Calculated properties

compound & space group & case & theory & remark & E$_{vac}$ − E$_{F}$ [eV] & expt. \\
\hline
Ir & R-3m & (0001) surface, 13.3 Å film & HISS & - & 5.45 & Ir (Fm-3m): work function = 5.3 eV (clean surface in vacuum) \\
trigonal SrLaPt$_{2}$As$_{2}$ (strontium lanthanum platinum arsenide) & P-3m1 & (11-20) face, 8.6 Å film & BEEF-vdW & - & 4.15 & - \\
(001)-oriented tetragonal Pt-Sn compound Pt$_{8}$Sn surface & I4/mmm & 7.9 Å film & HSE06 hybrid DFT & - & 5.35 & - \\
(110)-oriented cubic Pd-Ni-In compound PdNiIn$_{2}$ surface & Fm-3m & 9.0 Å film & r2SCAN meta-GGA & - & 4.54 & - \\
trigonal La$_{3}$Bi$_{2}$Se (lanthanum bismuth selenide) & P-3m1 & (10-10) face, 15.7 Å film & DFT-LDA & - & 3.35 & - \\
rhombohedral CaCu$_{2}$Si (calcium copper silicide) & R-3m & (10-10) face, 7.1 Å film & DFT (PBEsol) & - & 3.93 & - \\
(001)-oriented tetragonal Ta-Ir compound TaIr surface & I4$_{1}$/amd & 10.4 Å film & r2SCAN meta-GGA & - & 4.40 & - \\
(100)-oriented tetragonal Sr$_{2}$CuO$_{2}$ClI surface & I4mm & 5.9 Å film & HSE06 hybrid DFT & - & 4.47 & - \\
LaNi$_{2}$SnP (lanthanum nickel tin phosphide) & - & film, in (100) orientation,, about 11 Å thick (on the ordered crystal's own axes), with Y for the outermost La & r2SCAN meta-GGA & - & 4.21 & - \\
(100)-oriented monoclinic Nb-W-Mo compound Nb$_{2}$W$_{6}$Mo$_{3}$ surface & C2/m & 14.2 Å film & HSE06 hybrid DFT & - & 4.19 & - \\
PuNiC2 & Amm2 & (010) surface, 4.5 Å film & rVV10 & - & 3.84 & - \\
(110)-oriented cubic V-Cr-Fe compound VCrFe$_{2}$ surface & F-43m & 6.0 Å film & DFT (PBEsol) & doubtful & 4.93 & - \\
cubic V (vanadium) & Fd-3m & (111) face, 9.9 Å film & r2SCAN meta-GGA & - & 4.55 & V (Im-3m): work function = 4.3 eV (bulk) \\
(11-20)-oriented rhombohedral Au-Cu compound Au$_{3}$Cu surface & R-3m & 8.5 Å film & HSE06 hybrid DFT & - & 4.78 & - \\
LaAl$_{2}$Ge$_{2}$ (lanthanum aluminum germanide) & - & film, in (11-20) orientation,, about 8 Å thick, with Sr for the outermost La & HSE06 hybrid DFT & doubtful: this k-mesh is coarse for a metal & 3.25 & - \\
Ni3AuBi8 & R-3 & (0001) surface, 7.5 Å film & DFT (PBEsol) & doubtful: the cells may differ in a second way, such as a distortion that only some of them made, so their differences needn't come from the stated change & 4.21 & - \\
Sn3Ge5C2 & Imm2 & (010) surface, 7.7 Å film & r2SCAN meta-GGA & - & 4.46 & - \\
MnPd10 & C2/m & (100) surface, 13.4 Å film & r2SCAN meta-GGA & - & 4.76 & - \\
(100)-oriented tetragonal Ca-Ga-Al compound CaGa$_{3}$Al surface & I4mm & 10.8 Å film & r2SCAN+SOC & - & 3.92 & - \\
(11-20)-oriented trigonal Ni-Cu-Al compound Ni$_{2}$CuAl$_{2}$ surface & P3m1 & 7.9 Å film & r2SCAN+rVV10 & - & 4.74 & - \\
(11-20)-oriented trigonal Sr-Y-Zn-Ga compound SrYZn$_{2}$Ga$_{2}$ surface & P-3m1 & 6.7 Å film & HSE06 hybrid DFT & - & 3.92 & - \\
(11-20)-oriented rhombohedral Ba-Mg-Cu compound BaMgCu$_{2}$ surface & R-3m & 6.8 Å film & HSE06 hybrid DFT & - & 2.88 & - \\
(100)-oriented tetragonal Rh-Pd compound RhPd$_{8}$ surface & I4/mmm & 8.2 Å film & DFT (PBEsol) & - & 4.97 & - \\
LaAuCu2 & - & (11-20) film, about 9 Å thick (on the ordered crystal's own axes), with Zn for the outermost Au & EV93 & - & 3.17 & - \\
Sc$_{3}$BiTe$_{2}$ (scandium bismuth telluride) & - & film, in (001) orientation,, about 12 Å thick (on the ordered crystal's own axes), with Se for the outermost Te & HSE06 hybrid DFT & - & 3.01 & - \\
(100)-oriented tetragonal Hf-Zr-Sn compound HfZrSn surface & P4/nmm & 4.1 Å film & N12 & - & 3.47 & - \\
(11-20)-oriented rhombohedral Ba-Ni-Cu compound BaNiCu$_{2}$ surface & R3m & 4.2 Å film & DFT (PBEsol) & - & 3.50 & - \\
Fe2Pt3 & Fdd2 & (010) surface, 9.7 Å film & DFT (PBEsol) & doubtful: the cells may differ in a second way, such as a distortion that only some of them made, so their differences needn't come from the stated change & 4.70 & - \\
MoSeTe & P63mc & sheet, 4 layers & vdW-DF3-opt1 & doubtful & 5.66 & - \\
V$_{2}$IrC (vanadium iridium carbide) & - & film, in (11-20) orientation,, about 7 Å thick (on the ordered crystal's own axes), with Co for the outermost Ir & DFT (PBEsol) & - & 4.00 & - \\
CrPdP & P-62m & (10-10) surface, 16.4 Å film & HISS & - & 4.45 & - \\
(110)-oriented monoclinic Ca-Zn-Ga compound Ca$_{2}$ZnGa$_{6}$ surface & C2/m & 10.1 Å film & WC & doubtful: the cells may differ in a second way, such as a distortion that only some of them made, so their differences needn't come from the stated change & 2.92 & - \\